Calculated properties

Calculations on Mg28HgCd2ZnO32 (space group I4/mmm) with r2SCANh yield an atomic volume of 9.7 Å³/atom. With r2SCAN+rVV10, we obtain for SrPtIn (space group Pnma, orthorhombic) a shear modulus G of 29 GPa and a Young's modulus of 78 GPa. Calculations on Cr_{Ga} in ZnGaPS (space group R3m, rhombohedral) with the study of a defect (r2SCAN, against HSE06's band edges) yield a defect formation energy E_f (E_F at midgap, most favorable chemical potentials) of 1.34 eV. Calculations on the HgAu2SnSe3S (110) surface (space group Cm, monoclinic) with r2SCAN+rVV10 (remark: perhaps lowered by a distortion) yield a surface formation energy of 0.36 J/m2. With r²SCAN, we obtain for the Mn3As2 (001) surface (space group C2/m, monoclinic) a WF of 3.54 eV. Calculations on La4Ag (space group I4/m) with r²SCAN yield a net spin moment of 0.00 μ_B/atom. Calculations on Ta5Al3C (space group P63/mcm, hexagonal) (compare: mixture) with PBEsol yield a V_0 (PBEsol) of 15.22 Å³/atom and an E_f (PBEsol) of -0.362 eV per atom. With r2SCANh, we obtain for V_{Se} (q = 0) in Ba2Cu2HfSe5 (space group C2/m, monoclinic) a net moment change per monovacancy (ΔM_vac) of 0.00 μB. With r²SCAN, we obtain for Ru16C (space group P-3m1, trigonal) (no spin) an atomic volume of 13.2 Å³/atom. With r²SCAN, we obtain for the (100) facet of TiN (titanium(III) nitride) (remark: on (100), with the saddle 0.18 eV below the gas) a DFT-r2SCAN reaction barrier for H2S dissociation starting from the free molecule and clean surface of 0.00 eV. With r2SCAN+rVV10, we obtain for the Hf4RhCu (100) surface (space group Cmmm, orthorhombic) a WF of 4.10 eV. Calculations on Dy4HgSe2 (space group I4/mmm, tetragonal) with r2SCAN+rVV10 yield an atomic volume of 25.8 Å³/atom. With r2SCAN+rVV10, we obtain for a neutral Zr vacancy in ZrSeS (space group P21/m) (Zr-rich) a defect formation enthalpy ΔH_f of 6.96 eV. Calculations on RuAl15Bi8As8 (space group C2) with HSE06 yield a computed bandgap energy of 0.43 eV. With r²SCAN, we obtain for Pb16Zn4Ti3SnNb8O48 (space group Cm) an atomic volume of 13.6 Å³/atom. Calculations on the La3Ru8B6 (111) surface (space group Fmmm, orthorhombic) with r²SCAN yield a r2SCAN-calculated energy of nondissociative adsorption of H2O of -0.89 eV.